Computed values

Q: What does r2SCAN on HSE06 geometries give for the Ir(Hf) defect in m-HfO2 (charge +2, spin 3/2, about C1 symmetry, nucleus: Hf with 7 O at 2.03 to 2.23 Å, 3.21 Å from the atom with the most spin) (remark: the ground state is unsure)?
A: The net spin on the atom (in its Voronoi cell) is 0.001 electrons.

Task: estimate the RPBE result for a perfect crystal of L12 Al3Sc (pulled normal to (210) at 0 K with the lateral lattice held and no shear, in its smallest cell, which allows no slip, tension positive).
Answer: normal stress (at 18% strain) 13.0 GPa, normal stress (at 21% strain) 13.6 GPa, normal stress (at 24% strain) 14.1 GPa, normal stress (at 27% strain) 14.3 GPa, normal stress (at 30% strain) 14.5 GPa and normal stress (at 33% strain) 14.5 GPa

Task: estimate the r2SCAN result for an O atom (bonded to 2 In and 1 Ga; 3.45 Å from the defect) at an O vacancy (charge +2; the missing O was bonded to 3 Ga; nearest metals Ga at 1.7 Å, Ga at 2.3 Å, Ga at 2.3 Å, Ga at 3.4 Å and Ga at 3.6 Å) in amorphous multicomponent oxide with In, Ga and Zn cations in a mole ratio of 1:4:1 (remark: not checked against measurements; a learned potential made the glass; without the cell's charged background, about 0.2 eV higher per unit of positive charge; with the core hole its sign may differ).
Answer: initial-state O 1s binding-energy shift (relative to its element's mean in the defect-free film) -0.37 eV and initial-state O 1s binding-energy shift (relative to the same atom without the defect) -0.28 eV

Q: What does r2SCAN+rVV10 give for an MFM capacitor at V = 0 (film: Pca21 HfO2 (001), both electrodes: W (110)) (8 cation planes thick, bcc W strained to fit the film, abrupt single-domain model, polarization counted from cubic fluorite, with 1/2 O removed and 1/2 N added for each outermost cation at its top interface, polarized away from the top interface, planes counted from the interface that the polarization points away from) (remark: not checked against measurements)?
A: The mean cation Bader charge in cation plane 1 is 2.44 e, the mean cation Bader charge in cation plane 2 is 2.65 e, the mean cation Bader charge in cation plane 3 is 2.65 e, the mean cation Bader charge in cation plane 4 is 2.65 e, the mean cation Bader charge in cation plane 5 is 2.66 e and the mean cation Bader charge in cation plane 6 is 2.66 e.

Task: estimate the r2SCAN ΔSCF on r2SCAN+rVV10 geometries result for a Cl atom (bonded to Ta; Cl-Ta 2.24 Å) of intact adsorbed TaCl5 on β-Si3N4(0001) surface with 6.0 F and 6.0 NH per nm² (coverage 0.67 per nm²) (remark: not checked against measurements).
Answer: core-level Cl 2p3/2 binding-energy shift (relative to Cl bonded to Ta in gaseous TaCl5, a mean over 5 such atoms) -0.41 eV, initial-state part of the Cl 2p3/2 shift (relative to Cl bonded to Ta in gaseous TaCl5, a mean over 5 such atoms) 0.38 eV and final-state (screening) part of the Cl 2p3/2 shift (relative to Cl bonded to Ta in gaseous TaCl5, a mean over 5 such atoms) -0.79 eV

Task: estimate the r2SCAN+rVV10 result for the band of the O-C stretch of CH2 bonded to C and O (mixed with the C-C stretch of CH3 bonded to C; the 3rd highest in wavenumber of 3 such; one mode per cell) at the reacting site after the step O-H* + Hf(OEt)4 → O-Hf(OEt)3* + EtOH on α-cristobalite SiO2(101) surface with 4.9 single silanol groups per nm² (1.6 nm² cell) (remark: the product may have lower forms).
Answer: mean length of the stretching bonds 1.420 Å, Cartesian force constant between the bond's two atoms (along the bond) 18.9 eV/Å² and share of the named motion in the band 48 %

Q: What does RPBE + transition-state theory with a kT/h prefactor give for an O vacancy near the interface of amorphous HfO2 on amorphous SiO2 (model 2) (1.8 Å into the amorphous HfO2 from interface 1, total charge 0, reaction: among the atoms of the O vacancy + H2, a step that breaks Hf-O, Hf-O, Hf-H, Hf-H, Hf-O and Hf-O and forms Hf-H, Hf-H, Hf-O and Hf-H) (remark: one path at one site in one model; a more direct path may be much lower; not checked against measurements)?
A: The log10 of the zero-point-corrected forward rate per second (at 125 °C) is 8.1, the log10 of the zero-point-corrected forward rate per second (at 400 °C) is 10.3, the log10 of the zero-point-corrected reverse rate per second (at 125 °C) is 0.4 and the log10 of the zero-point-corrected reverse rate per second (at 400 °C) is 5.8.

Q: What does LDA give for wurtzite-structure GaN containing 4.17 at.% zinc and 4.17 at.% germanium relative to total cations (stress-free, one quasi-random Ga44Zn2Ge2N48 cell, uniform polarization reversal through the layered hexagonal structure) (remark: not checked against measurements)?
A: The switching barrier is 475.3 meV per formula unit, the energy of the reversed state relative to the start, with the dopants left in place is 0.5 meV per formula unit and the spontaneous polarization (half the charge switched along c) is 136.7 μC/cm².

Task: estimate the rev-vdW-DF2 on r2SCAN+rVV10 geometries result for one Kr atom in vitreous Ta2O5 (at one cell's lowest site, centred 2.34 Å from the nearest atom of the undisturbed glass, closest contact Kr to O 2.70 Å) (remark: not checked against measurements; a learned potential made the glass).
Answer: solution energy (from the free gas, negative if bound) 1.26 eV

Q: What does rev-vdW-DF2 give for Al(CH3)3 adsorbed on Al-terminated θ-CuAl2(001) precovered with 3.8 (Cp) per nm² (1.83 nm² cell) (remark: this method missed its lab check on clean surfaces; the surface itself rearranges; the search may have missed a lower arrangement of the layer; the clean surface's cell may differ in width; it binds differently on the clean surface)?
A: The change in adsorption energy from the clean surface (positive if weaker) is 0.15 eV.

Q: What does optB88-vdW//rev-vdW-DF2 give for F atom transfer from adsorbed CH3F to the Si-terminated Mo5Si3(110) surface, leaving CH3* (remark: the same calculation in rev-vdW-DF2 missed its lab check; a structure isn't fully relaxed)?
A: The activation barrier from the adsorbed reactant is 0.63 eV and the energy of the transition state relative to the gas-phase reactant is 0.37 eV.

Task: estimate the PBEsol result for the band of the Ga-O stretch of OH bonded to Ga (the lower in wavenumber of 2 such; one mode per cell) at the reacting site after the step O-ZrCl3* + H2O → O-ZrCl2(OH)* + HCl (earlier: ZrCl4 binds at O-H and loses Cl as HCl) on amorphous InGaZnO4 surface model (OH coverage = 6.9 nm⁻²) (1.2 nm² cell) (remark: not checked against measurements; one small patch, and a learned potential made the glass; other bonds also changed, which the equation doesn't show; the product may have lower forms).
Answer: infrared intensity (per cell, field normal to the surface) 0.1 km/mol